Simulation summary

- V_Ga near the interface of Si$_{3}$N$_{4}$ on polar Al$_{0.25}$Ga$_{0.75}$N surfaces, 3.9 Å into the Al0.25Ga0.75N from interface 2, the N face, (000-1), of Al0.25Ga0.75N against Si3N4, at a site bonded to 4 N: DFT-HSE06 (remark: one site in one model; a nearby site is lower; a lower state of another sort isn't counted; this method missed its lab check) thermodynamic charge transition level ε(0/-1) referenced to the Al$_{0.25}$Ga$_{0.75}$N valence band maximum 1.71 eV, depth of the (0/-1) level below the Al$_{0.25}$Ga$_{0.75}$N conduction band minimum 2.01 eV, E(0/-1) − E$_{V}$, with E$_{V}$ of amorphous Si$_{3}$N$_{4}$ 1.28 eV, E$_{CBM}$(a-Si$_{3}$N$_{4}$) − ε(0/-1) 3.16 eV
- H_i at the SiO$_{2}$/Al$_{0.25}$Ga$_{0.75}$N interface for both polarities of Al$_{0.25}$Ga$_{0.75}$N, 4.8 Å into the Al0.25Ga0.75N from interface 2, the N face, (000-1), of Al0.25Ga0.75N against SiO2, bonded to 1 N at charge +1, bonded to 3 Al at charge -1: DFT-r2SCAN (remark: one site in one model; a metastable level in HSE06; the same calculation in HSE06 missed its lab check) thermodynamic charge transition level ε(0/-1) referenced to the Al$_{0.25}$Ga$_{0.75}$N valence band maximum 1.20 eV